Task: estimate the r2SCAN meta-GGA result for TiPd8Sn2 (C2/m, No. 12).
Answer: DOS at the Fermi level (SOC included) 0.46 per eV per atom

Task: estimate the r2SCAN meta-GGA result for YPtSn3 (I4mm, No. 107).
Answer: DOS at the Fermi level (SOC included) 0.25 per eV per atom

Q: What does r2SCAN meta-GGA give for Hf3AlB4 (Pmmm, No. 47)?
A: The DOS at the Fermi level (SOC included) is 0.26 per eV per atom and the E_coh with spin-orbit coupling is 6.65 eV/atom.

Task: estimate the r2SCAN meta-GGA result for Ba2Pt3Zn (Pmm2, No. 25).
Answer: DOS at the Fermi level (SOC included) 0.42 per eV per atom

Q: What does r2SCAN meta-GGA give for Pt3SnSb5 (P2/m)?
A: The DOS at the Fermi level (SOC included) is 0.21 per eV per atom.

Task: estimate the r2SCAN meta-GGA result for Hf4Fe3Al16 (P4/mmm, No. 123).
Answer: DOS at the Fermi level (SOC included) 0.29 per eV per atom and E_coh with spin-orbit coupling 4.45 eV/atom

Task: estimate the r2SCAN meta-GGA result for Ti3Te (Pm-3m, No. 221).
Answer: DOS at the Fermi level (SOC included) 0.87 per eV per atom

Task: estimate the r2SCAN meta-GGA result for LaRhIrAs2 (P4/nmm, No. 129).
Answer: DOS at the Fermi level (SOC included) 0.55 per eV per atom

Q: What does r2SCAN meta-GGA give for La2ScAu4Al3 (P-4m2, No. 115)?
A: The DOS at the Fermi level (SOC included) is 0.60 per eV per atom.

Q: What does r2SCAN meta-GGA give for Sr2Au6ZnAl (C2/m)?
A: The DOS at the Fermi level (SOC included) is 0.38 per eV per atom.

Q: What does r²SCAN+rVV10 give for Tl3Mn2CrTe6 (C2/m, No. 12)?
A: The DOS at the Fermi level (SOC included) is 0.38 per eV per atom.

Task: estimate the r2SCAN meta-GGA result for Y5Rh2Sb (I4/mcm).
Answer: DOS at the Fermi level (SOC included) 0.87 per eV per atom

Q: What does r²SCAN+rVV10 give for rock-salt ScSb (Fm-3m)?
A: The DOS at the Fermi level (SOC included) is 0.15 per eV per atom.

Task: estimate the r2SCAN meta-GGA result for Y12Fe6Bi (Im-3, No. 204).
Answer: DOS at the Fermi level (SOC included) 0.95 per eV per atom

Q: What does r2SCAN meta-GGA give for BaScPt2Zn (I-4m2, No. 119)?
A: The DOS at the Fermi level (SOC included) is 0.54 per eV per atom.

Q: What does r²SCAN+rVV10 give for Ra3Mg2Sb4 (C2/m, No. 12)?
A: The DOS at the Fermi level (SOC included) is 0.08 per eV per atom.

Q: What does r2SCAN meta-GGA give for TaCu2Au3 (P4/mmm)?
A: The DOS at the Fermi level (SOC included) is 0.50 per eV per atom.

Task: estimate the r2SCAN meta-GGA result for Ca3TaO6 (R-3, No. 148).
Answer: DOS at the Fermi level (SOC included) 0.76 per eV per atom and E_coh with spin-orbit coupling 6.14 eV/atom

Task: estimate the r2SCAN meta-GGA result for Mn2Pd2Au (C2/m, No. 12).
Answer: DOS at the Fermi level (SOC included) 0.31 per eV per atom

Task: estimate the r2SCAN meta-GGA result for Fe8Sn2B3 (Pmmn, No. 59).
Answer: DOS at the Fermi level (SOC included) 0.49 per eV per atom

Q: What does r²SCAN+rVV10 give for Cs4PaNp3S12 (Im-3m)?
A: The DOS at the Fermi level (SOC included) is 0.30 per eV per atom.

Q: What does r2SCAN meta-GGA give for Ba2MgAu3 (Fmmm, No. 69)?
A: The DOS at the Fermi level (SOC included) is 0.66 per eV per atom.

Task: estimate the r2SCAN meta-GGA result for Y2Au6Al (P-3m1).
Answer: DOS at the Fermi level (SOC included) 0.40 per eV per atom

Task: estimate the r2SCAN meta-GGA result for LiNpN2 (I4_1/amd, No. 141).
Answer: DOS at the Fermi level (SOC included) 0.37 per eV per atom

Task: estimate the r2SCAN meta-GGA result for TaCoRhGa (F-43m, No. 216).
Answer: DOS at the Fermi level (SOC included) 0.15 per eV per atom

Task: estimate the r2SCAN meta-GGA result for CrTa2Se4 (C2/m, No. 12).
Answer: DOS at the Fermi level (SOC included) 0.30 per eV per atom

Task: estimate the r2SCAN meta-GGA result for ErPtAs (P6_3/mmc, No. 194).
Answer: DOS at the Fermi level (SOC included) 0.22 per eV per atom

Task: estimate the r2SCAN meta-GGA result for CaAu8Sb3 (P1, No. 1).
Answer: DOS at the Fermi level (SOC included) 0.37 per eV per atom

Task: estimate the r2SCAN meta-GGA result for NbV2Pt (Ama2).
Answer: DOS at the Fermi level (SOC included) 0.97 per eV per atom and E_coh with spin-orbit coupling 5.65 eV/atom

Task: estimate the r2SCAN meta-GGA result for La2Y3Au4 (P2_1/c, No. 14).
Answer: DOS at the Fermi level (SOC included) 0.97 per eV per atom

Q: What does r2SCAN meta-GGA give for Ti3AuAl2 (P4/mmm)?
A: The DOS at the Fermi level (SOC included) is 0.60 per eV per atom.

Q: What does r2SCAN meta-GGA give for WAlSi (P3212)?
A: The DOS at the Fermi level (SOC included) is 0.49 per eV per atom and the E_coh with spin-orbit coupling is 5.51 eV/atom.